DFT results

Si4O5N2 on a Si(001) substrate, Si dangling bond (backed by three Si, a model of the Pb1 centre) with added S near the interface, 1.1 Å from interface 2 on the Si side
functional: r2SCAN meta-GGA
remark: one site in one model; shallow levels aren't counted; a lower structure may be missing; the passivant also bonds to other atoms
charge state of lowest formation energy with EF at the silicon valence band edge: 1 e
stable charge state with the Fermi level at the conduction band minimum of Si: -1 e

Si monovacancy near the interface between SiO2 and Si(111), Si side of interface 2, 7.8 Å in, site bound to 4 Si
functional: r2SCAN meta-GGA
remark: one site in one model; shallow levels aren't counted; a nearby site is lower; a lower state of another sort isn't counted
charge state of lowest formation energy with EF at the silicon valence band edge: 0.00 e
stable charge state with the Fermi level at the conduction band minimum of Si: -1 e

a Si vacancy with added 2 H near the interface of Si2N2O on Si(001), 3.5 Å into the Si from interface 1
functional: TASK
remark: one site in one model; shallow levels aren't counted; a broken-symmetry spin state
charge state of lowest formation energy with EF at the silicon valence band edge: 1 e
stable charge state with the Fermi level at the conduction band minimum of Si: -1 e

interstitial H near the interface of HfO2/SiO2 on Si(110), 1.2 Å into the Si from interface 1, the upper (110) face of Si against SiO2, bonded to 1 O at charge +1, bonded to 1 Si at charge -1
functional: HSE06 hybrid DFT
remark: one site in one model; shallow levels aren't counted; its depth differs with its charge
charge state of lowest formation energy with EF at the silicon valence band edge: 1 e
stable charge state with the Fermi level at the conduction band minimum of Si: -1 e

P on Si's site with added H near the interface of HfO2 on Si(001), 8.5 Å into the Si from interface 1, the upper (001) face of Si against HfO2
functional: TASK
remark: one site in one model; shallow levels aren't counted; the passivant doesn't stay bonded at the defect
charge state of lowest formation energy with EF at the silicon valence band edge: 2 e
stable charge state with the Fermi level at the conduction band minimum of Si: 0.00 e

a Si dangling bond (backed by two Si and one O) with As in place of the Si near the interface of Al2O3 on Si(001), 0.6 Å into the Si from interface 2, the lower (001) face of Si against Al2O3
functional: HSE06 hybrid DFT
remark: one site in one model; shallow levels aren't counted
charge state of lowest formation energy with EF at the silicon valence band edge: -1 e
stable charge state with the Fermi level at the conduction band minimum of Si: -2 e

O vacancy with added 2 H near the interface of Hf0.5Zr0.5O2/SiO2 on Si(001), 0.1 Å into the amorphous SiO2 from interface 2, the first interface of SiO2 with Hf0.5Zr0.5O2
functional: r2SCAN meta-GGA
remark: one site in one model; shallow levels aren't counted
charge state of lowest formation energy with EF at the silicon valence band edge: 2 e
stable charge state with the Fermi level at the conduction band minimum of Si: 0.00 e